DFT results

crystal  symmetry  system  theory  remark  maximum atom-resolved spin moment [μ_B]
MnZnTi2O6  R3  Al-on-Zn substitution (Al_Zn), 1/4 substitution  r²SCAN+rVV10  -  4.202
Y2V2O7  C2/m  -  r2SCAN meta-GGA  -  0.830
SrMnZrN3  -  thin (110)-oriented layer, ~9 Å thick, indexed on the ordered crystal's axes  HISS  -  2.969
orthorhombic yttrium nickelate perovskite(100)  -  film thickness 5.5 Å  DFT (PBEsol)  -  0.646
NaLi2CrO4(100)  I-42m  film thickness 5.0 Å  HSE06 hybrid DFT  -  0.849
Cu2CoTi3S8  R-3m  -  HSE06 hybrid DFT  -  0.873
BaAlSnH  P3m1  neutral Sn vacancy, 36-atom cell  DD-r²SCANH  -  0.112
TiVO3  R3c  -  HSE06 hybrid DFT  not the ground state  2.410